First-principles data

BiInS₂Te (P2₁/m), V_Te
functional: DD-RSH-CAM
remark: further charges may be stable
charge-state transition level (2+/0) referenced to the VBM: 0.99 eV
charge-state transition level (2+/0) under the CBM: 0.64 eV

quartz-type BAsO4 (P3121), B on As's site
functional: r2SCAN with HSE06 band edges
remark: further charges may be stable
charge-state transition level (-/2-) referenced to the VBM: 3.82 eV
charge-state transition level (-/2-) under the CBM: 2.74 eV

KNaS (Pnma), Sr_K
functional: r2SCAN with HSE06 band edges
remark: further charges may be stable
charge-state transition level (+/0) referenced to the VBM: 3.54 eV
charge-state transition level (+/0) under the CBM: 0.07 eV

Y5ScN6 (C2/m), interstitial H
functional: DD-RSH-CAM
charge-state transition level (+/0) referenced to the VBM: 1.07 eV
charge-state transition level (+/0) under the CBM: 0.00 eV